Al6Ge5 (R-3c), electron carriers by r2SCAN+SOC (remark: The undoped crystal's own electrons and holes change the coefficient by 10 μV/K or more up to 10¹⁸ per cm³ at 600 K and up to 10¹⁹ at 900 K, and the second set's often at heavier doping and lower temperature too. Those values hang on the gap, and on giving electrons and holes the same relaxation time. r2SCAN usually makes a gap too narrow. HSE06 gives these bands a gap of 0.78 eV) -> Seebeck coefficient α for a doping density of 1e+18/cm³ at 900 K -189 uV/K, Seebeck coefficient α for a doping density of 1e+19/cm³ at 900 K -434 uV/K, Seebeck coefficient α for a doping density of 1e+20/cm³ at 900 K -316 uV/K, Seebeck coefficient α for a doping density of 1e+21/cm³ at 900 K -137 uV/K
TaNaN2 (R-3m), electron carriers by HSE06+SOC -> Seebeck coefficient α for a doping density of 1e+18/cm³ at 900 K -717 uV/K, Seebeck coefficient α for a doping density of 1e+19/cm³ at 900 K -519 uV/K, Seebeck coefficient α for a doping density of 1e+20/cm³ at 900 K -324 uV/K, Seebeck coefficient α for a doping density of 1e+21/cm³ at 900 K -150 uV/K
CsCl-type AgF, hole transport by r2SCAN+SOC (remark: The undoped crystal's own electrons and holes change the coefficient by 10 μV/K or more up to 10²¹ per cm³ at 300 K, up to 10²¹ at 600 K and up to 10²¹ at 900 K, and the second set's often at heavier doping and lower temperature too. Those values, of which some even have their sign reversed, hang on the overlap, and on giving electrons and holes the same relaxation time. r2SCAN can close a real gap. HSE06 gives these bands a gap of 1.18 eV) -> Seebeck coefficient α for a doping density of 1e+18/cm³ at 900 K -39 uV/K, Seebeck coefficient α for a doping density of 1e+19/cm³ at 900 K -38 uV/K, Seebeck coefficient α for a doping density of 1e+20/cm³ at 900 K -21 uV/K, Seebeck coefficient α for a doping density of 1e+21/cm³ at 900 K 124 uV/K
WBa3O6 (Fm-3m), hole transport by r2SCAN+SOC -> Seebeck coefficient α for a doping density of 1e+18/cm³ at 900 K 913 uV/K, Seebeck coefficient α for a doping density of 1e+19/cm³ at 900 K 715 uV/K, Seebeck coefficient α for a doping density of 1e+20/cm³ at 900 K 516 uV/K, Seebeck coefficient α for a doping density of 1e+21/cm³ at 900 K 317 uV/K